Simulation summary

formula & method & CIELAB lightness L* & redness (a*) & CIE 1976 b* coordinate & chroma in the CIE L*a*b* colour space \\
\hline
filled skutterudite PrRu4Sb12 & r²SCAN & 76 & -1 & -4 & 4 \\